OH-terminated amorphous SiO$_{2}$ (4.1 OH nm⁻²), etch step (*O)2SiF2 + HCOOH(g) → (*O)SiF2(OCHO) + *OH (HCOOH breaking the Si-O back bond; once the site has reacted with 1 HF), Si site, starting coordination 2 F (1.57, 1.58 Å) + 2 O (1.60, 1.61 Å), rupture of the 1.61 Å bond, lateral cell area 1.45 nm² | rev-vdW-DF2//r2SCAN+rVV10 (remark: not checked against measurements; one patch of a glass that a learned potential made; one site of one small amorphous model; the surface is metastable, as it has a lower form) | energy of adsorption before reaction (negative = favourable): -0.66 eV | energy change on forming the product from the separated reactants: 0.15 eV | E(product) − E(separated reactants) at the best site found: -0.28 eV
Si(111) surface covered with adsorbed chlorine, reaction SiH4(g) + Cl* → H* + SiH3Cl(g) (exchange with a surface group; the two bonds swap partners) at a surface Si atom, periodic surface cell, 1.15 nm² | HSE06-D3(BJ)//r2SCAN+rVV10 (remark: not checked against measurements) | ΔE$_{ads}$ before reaction (negative if bound): -0.18 eV | reaction energy from separated reactants to separated products: 0.00 eV | reaction energy from separated reactants to adsorbed products, before desorption: -0.31 eV | desorption energy of the volatile product: 0.30 eV